Computed values

DFT-PBEsol predicts that the (010) surface of TaNb2Mo3 (Amm2) (9.6 Å film) has a specific surface energy of 3.40 J/m².

MACE-MPA-0 (machine-learned potential) predicts that a (110) slab of CuPd5Mg4 (P4/mmm) (8.9 Å film) has a specific surface energy of 1.09 J/m².

DFT-PBEsol predicts that a (10-10) slab of InCu5 (P-62m) (7.9 Å film) has a specific surface energy of 1.70 J/m².

PET-OMat-S (machine-learned potential) gives a (110) slab of Ga2Ba3 (C2/c) (18.4 Å film) a specific surface energy of 0.24 J/m².